1. K5Li5Sb2 [P-3m1]: DFT (r2SCAN) phonon-limited resistivity at 300 K along the best direction 8.49 μΩ cm, ratio of the highest to the lowest resistivity by direction 17.53, phonon-limited resistivity at 77 K by Ziman's formula in r2SCAN 2.73 μΩ cm, rise of the phonon-limited resistivity with temperature at 300 K in r2SCAN 0.344 % per K, Drude lifetime of the electrons at 300 K in r2SCAN 53.4 fs, plasma energy in r2SCAN 2.72 eV